{"formula": "(110)-oriented tetragonal MgHg₃Se₄ surface", "sg": "I4̄2m, No. 121", "case": "Hg₂Se₂-terminated, with MgHgSe₂ beneath, from the bulk band edges", "xc": "r2SCAN+rVV10", "VBM depth below vacuum [eV]": 5.9}
{"formula": "monoclinic HfO₂", "sg": "P2₁/c, No. 14", "case": "vacancy–F defect pair (V_Hf–F_O)", "xc": "r2SCAN", "metastable triple acceptor level (2-/3-) above E_v [eV]": 0.97}
{"formula": "orthorhombic CsTbZnSe₃", "sg": "Cmcm, No. 63", "case": "Zr substituting for Tb (Zr_Tb), in the growth that favours it most", "xc": "r2SCAN+rVV10 with HSE06 band edges", "defect formation energy at mid-gap [eV]": 0.04}
{"formula": "hexagonal La2O3", "sg": "P-3m1", "case": "Zr on La's site next to interstitial H", "xc": "HSE06", "remark": "a level of Zr_La(0) may be missing", "pair binding energy for neutral defects (energy cost of separating the pair) [eV]": 3.45}
{"formula": "(0001)-oriented trigonal PbBi₄Te₇ surface", "sg": "P3̄m1, No. 164", "case": "Te-terminated, with Bi, Te and Pb beneath, from the bulk band edges", "xc": "HSE06", "VBM depth below vacuum [eV]": 5.3}
{"formula": "rhombohedral BaZrO₃", "sg": "R3̄c, No. 167", "case": "F substituting for O (F_O), in the growth that favours it most", "xc": "r2SCAN with HSE06 band edges", "remark": "further charges may be stable", "defect formation energy of the +1 charge state for E_F at the valence band edge [eV]": -3.69, "defect formation energy of the 0 charge state for E_F at the valence band edge [eV]": 1.00}
{"formula": "monoclinic As2GeO4", "sg": "P21/c", "case": "Er replacing Ge", "xc": "r2SCAN with HSE06 band edges", "zero-phonon line (ZPL) for hole capture at q = 0 [eV]": 2.18, "relaxation energy E_rel (hole capture, initial charge 0) [eV]": 1.66, "mean energy of the phonons coupled to hole capture by a centre of charge 0 [meV]": 34, "lower-bound estimate of the Huang–Rhys parameter S for hole trapping in charge state 0": 48.5, "classical nonradiative hole-trapping barrier (defect charge 0 before capture) [eV]": 0.04}
{"formula": "(110)-oriented monoclinic MgSc₅N₆ surface", "sg": "C2/m, No. 12", "case": "terminated by a half-occupied layer of Sc, with N, Sc, N and Sc beneath", "xc": "r2SCAN", "shift of the outer Sc atoms toward the vacuum, relative to the slab midplane [Å]": -0.05}
{"formula": "Sr2GaTaO6", "sg": "I4/m", "case": "Ga on Ta's site", "xc": "HSE06", "double acceptor level (-/2-) above E_v [eV]": 0.85, "double acceptor level (-/2-) below E_c [eV]": 4.82}
{"formula": "KZn2(BO3)Cl2", "sg": "R32", "case": "Cl on O's site, in the growth that favours it most", "xc": "r2SCAN with HSE06 band edges", "defect formation energy at mid-gap [eV]": 1.62}
{"formula": "sinoite (Si₂N₂O)", "case": "vacancy–O defect pair (V_Si–O_N)", "xc": "HSE06", "remark": "O_N–v_Si(-3) may not be converged; O_N–v_Si can rearrange into a lower defect; v_Si(-4) may not be converged; v_Si can rearrange into a lower defect", "pair binding energy for O_N⁺ + V_Si⁴⁻ -> (O_N–V_Si)³⁻ (energy cost of separating the pair) [eV]": 5.53}
{"formula": "hexagonal Li₂O₂", "sg": "P6̄2m, No. 189", "case": "F substituting for O (F_O), site 4h at 1/3 2/3 0.19, in equilibrium with the phases into which the crystal would decompose", "xc": "r2SCAN with HSE06 band edges", "remark": "further charges may be stable", "defect formation energy at mid-gap [eV]": 0.09}